Computed values

Compound & System & Theory & Remark & Result \\
\hline
W(110) (clean surface) & reaction [S]* + MoO2Cl2 → Cl* + [S]MoO2Cl* at a full inhibitor layer of butanethiol (bound by BuSH → C4H9* + S* + ½ H2; 2.7 per nm²), 1.48 nm² periodic slab, gas held at 10 Pa & transition-state theory on optB88-vdW//r²SCAN+rVV10 & not checked against measurements; from a constrained structure, not a true saddle; the adsorbed precursor is ionized, so this holds only at about one per cell; the top may be a constrained point on the way into the layer; with estimated vibrations & log10 of the rate constant from the adsorbed state in s⁻¹ at 400 °C 9.1 \\
amorphous SiO2 with 4.1 OH per nm² & reaction O-H* + Hf(NMe2)4 → O-Hf(NMe2)3* + HNMe2 (Hf(NMe2)4 = tetrakis(dimethylamido)hafnium) at a full inhibitor layer of 1,2,4-triazole (bound by triazole + OH* → C2H2N3* + H2O; 3.4 per nm²), 1.45 nm² cell, gas at 10 Pa & transition-state theory on optB88-vdW//r²SCAN+rVV10 & not checked against measurements; a higher saddle may lie on the way; an unconfirmed saddle; one patch of a glass that a learned potential made; the slab has a lower form; with estimated vibrations & log10 of the rate constant from the adsorbed state in s⁻¹ at 250 °C 2.3 \\
a-HfO$_{2}$ slab with 6.7 surface OH per nm² & reaction O-H* + Ru(tmm)(CO)3 → O-Ru(CO)3(tmm·H)* (Ru(tmm)(CO)3 = tricarbonyl(trimethylenemethane)ruthenium) at a full inhibitor layer of acetylacetone (enol) (bound by Hacac + OH* → C5H7O2* + H2O; 3.3 per nm²), 1.19 nm² periodic slab, gas held at 10 Pa & transition-state theory on optB88-vdW//r²SCAN+rVV10 & not checked against measurements; a higher saddle may lie on the way; a surface atom is drawn up, over an unknown barrier; an unconfirmed saddle; one patch of a glass that a learned potential made; with estimated vibrations & log10 of the rate constant from the adsorbed state in s⁻¹ at 250 °C -14.4 \\
bare TiN(100) & reaction [C4H9S]* + Ru(tmm)(CO)3 → [C4H9S]Ru(tmm)(CO)2* + CO (Ru(tmm)(CO)3 = tricarbonyl(trimethylenemethane)ruthenium) at a full inhibitor layer of butanethiol (bound by BuSH → C4H9S* + ½ H2; 5.6 per nm²), less one molecule per cell,, 1.78 nm² cell, gas at 10 Pa & transition-state theory on rev-vdW-DF2//r²SCAN+rVV10 & not checked against measurements; from a constrained structure, not a true saddle; the reference layer relaxed to a lower form; with estimated vibrations & log10 of the rate constant from the adsorbed state in s⁻¹ at 250 °C -21.2 \\
Ru(0001) (clean surface) & reaction HfCl4 → HfCl3* + Cl* at a full inhibitor layer of HCOOH (bound by HCOOH → CHO2* + ½ H2; 7.6 per nm²), 1.57 nm² periodic slab, gas held at 10 Pa & transition-state theory on optB88-vdW//r²SCAN+rVV10 & not checked against measurements; from a constrained structure, not a true saddle; the inhibitors move aside, over an unknown barrier; with estimated vibrations & log10 of the rate constant from the adsorbed state in s⁻¹ at 250 °C 1.8 \\
amorphous Si$_{3}$N$_{4}$ with 4.3 × 10¹⁴ F/cm² and 4.3 × 10¹⁴ NH/cm² & reaction HfCp(NMe2)3 → Hf(C5H5)(NMe2)2* + NMe2* (opening one of the surface's Si-N bonds; HfCp(NMe2)3 = (cyclopentadienyl)tris(dimethylamido)hafnium), 1.16 nm² periodic slab, gas held at 10 Pa & transition-state theory on ωB97M-V//r²SCAN+rVV10 & r2SCAN+rVV10 missed its lab check on sticking probabilities; a higher saddle may lie on the way; crowded by its periodic images; its edge-sharing tetrahedra may be unusually reactive; one patch of a glass that a learned potential made; the adsorbed molecule has a nearly broken bond; the saddle covers only part of the step; the slab has a lower form; with estimated vibrations & log10 of the rate constant from the adsorbed state in s⁻¹ at 250 °C 9.1 \\
a-Al$_{2}$O$_{3}$ slab with 7.2 surface OH per nm² & reaction O-H* + AlMe2(OiPr) → O-AlMe(OiPr)* + CH4 (AlMe2(OiPr) = isopropoxodimethylaluminium) at a full inhibitor layer of acetylacetone (enol) (bound by Hacac + OH* → C5H7O2* + H2O; 3.6 per nm²), less one molecule per cell,, 1.11 nm² periodic slab, gas held at 10 Pa & transition-state theory on optB88-vdW//r²SCAN+rVV10 & not checked against measurements; one patch of a glass that a learned potential made; the slab has a lower form; with estimated vibrations & log10 of the rate constant from the adsorbed state in s⁻¹ at 250 °C 5.0 \\
hydroxylated monoclinic ZrO2(-111), with 4.5 bridging OH per nm² & reaction O-H* + MoO2Cl2 → O-MoO2Cl* + HCl at a full inhibitor layer of (dimethylamino)trimethylsilane (bound by SiMe3(NMe2) + H* → SiC3H9* + C2H7N; 3.0 per nm²), less one molecule per cell,, 1.33 nm² cell, gas at 10 Pa & transition-state theory on HSE06-D3(BJ)//r²SCAN+rVV10 & not checked against measurements; from a constrained structure, not a true saddle; the products lie above the transition state; with estimated vibrations & log10 of the rate constant from the adsorbed state in s⁻¹ at 400 °C 12.2; log10 of the probability of reaction per gas-surface collision at 400 °C 0.0 \\
Mo(110) (clean surface) & reaction [C4H4N]* + MoCl5 → Cl* + [C4H4N]MoCl4* at a full inhibitor layer of pyrrole (bound by pyrrole → C4H4N* + ½ H2; 4.6 per nm²), 1.54 nm² periodic slab, gas held at 10 Pa & transition-state theory on rev-vdW-DF2//r²SCAN+rVV10 & not checked against measurements; an unconfirmed saddle; each molecule is taken to wait as the bound ion; the adsorbed precursor is ionized, so this holds only at about one per cell; with estimated vibrations & log10 of the rate constant from the adsorbed state in s⁻¹ at 400 °C 0.6 \\